DFT results

Compound & Space group & Case & Method & Remark & Activation energy for diffusion with a frozen-in vacancy concentration [eV] \\
\hline
cubic OsAl & Pm-3m, cubic & vacancy-mediated migration of Ru, on Os's site, paired with a vacancy of Os & optB86b-vdW on r2SCAN geometries & the same calculation in r2SCAN missed its lab check; an upper bound & 2.75 \\